- SiO2/Si(110) (model 2), Si atom (bonded to 3 Si at 2.36 to 2.42 Å; 0.0 Å from the defect's centre; 0.9 Å into the Si from the interface) at a Si dangling bond (backed by three Si, a centre of the Pb family) (charge -1; 0.9 Å into the Si from the interface) in a stack: HSE06 (remark: one small model of the interface) IAO atomic charge of silicon in the electronic ground state -0.37 e
- nitrided SiO2 on the (11-20) face of 4H-SiC, Si atom (bonded to 1 N at 1.69 Å and 2 C at 1.80 to 1.82 Å; 0.0 Å from the defect's centre; 0.9 Å into the 4H-SiC from the interface) at a Si dangling bond (backed by two C and one N) (charge +1; 0.9 Å into the 4H-SiC from the interface) in a stack: HSE06 (remark: one small model of the interface) IAO atomic charge of silicon in the electronic ground state 1.30 e